Compound & Symmetry & Theory & Energy of mixing from Sr2RhH5 and Ba2RhH5 in the I4mm structure [meV/atom] \\
\hline
Ba3SrRh2H10 & Pmm2 & r²SCAN & 7.397 \\